Cd0.75Mg0.25SiAs2 (I-42d, tetragonal), randomly substituted solid solution
functional: r2SCAN
E_mix: -0.5 meV/atom
regular-solution interaction parameter: -0.012 eV per shared site
density: 4.68 g/cm3
excess volume relative to Vegard's law: 0.0 %